[r2SCAN molecular dynamics] InGaZnO4, struck O lattice atom, layered, Ga/Zn-ordered structure, axes b < a < c, bonded to 1 Ga and 3 In, 182-atom cell at 0 K, kicked along [-0.93 1 -0.13], 51° from pointing at a bonded neighbour, on a line that passes 0.7 Å from the O atom 3.3 Å ahead (remark: this method missed its lab check in oxides; may be off, as a trajectory didn't conserve energy well; from the kinematics of one head-on collision with a free atom): threshold Xe ion energy for any lasting displacement damage = 50.9 eV, electron beam energy threshold for any lasting displacement damage = 128 keV